formula & symmetry & measured & theory & shear modulus G [GPa] & Young's modulus [GPa] & Poisson's ratio σ & crystal density [g cm⁻³] & incompressibility K [GPa] & universal anisotropy \\
\hline
As1 Nb10 Sn3 Ta2 & Pmmm & - & r2SCAN & 54.9 & 149 & 0.36 & 9.82 & 177 & 0.33 \\
Ag2 Al1 F5 & Immm & - & r2SCAN & 23.1 & 62.8 & 0.36 & 5.43 & 69.8 & 1.8 \\
Ag2 S6 Ta1 V2 & P-1 & - & r2SCAN & 20.1 & 53.9 & 0.34 & 5.25 & 50.3 & 5.2 \\
Cd1 Sm1 Tl1 & P63/mmc & - & r2SCAN & 36.8 & 92.2 & 0.25 & 9.94 & 59.8 & 0.32 \\
Ti(IO3)4 & P-1 & Ti(IO3)4 (phase not stated): density = 4.08 g/cm³ (305 K, pycnometry) & r2SCAN & 15.3 & 38.7 & 0.26 & 4.77 & 23.9 & 6.1 \\
Al1 Nb6 Ti8 & R-3 & - & r2SCAN & 35.4 & 96.9 & 0.37 & 6.14 & 124 & 0.08 \\
As2 P2 Zr7 & Imm2 & - & r2SCAN & 66.1 & 171 & 0.29 & 6.58 & 137 & 0.46 \\
Al3 Pt2 & P-3m1 & Al3 Pt2 (phase not stated): density = 9.862 g/cm³ (phase stable below 1794 K, X-ray) & r2SCAN & 85.2 & 219 & 0.28 & 9.82 & 169 & 0.10 \\